C6H12MnO14P2 (P-1) by r2SCAN+U+rVV10 → formation energy -1.18 eV atom⁻¹
RbCu3O2 (P-3m1) by r²SCAN → formation energy -0.79 eV atom⁻¹
CaCu3Ga5 (Cmcm) by r²SCAN → formation energy -0.21 eV atom⁻¹
Y3AgAl (Cmcm) by r²SCAN → formation energy -0.29 eV atom⁻¹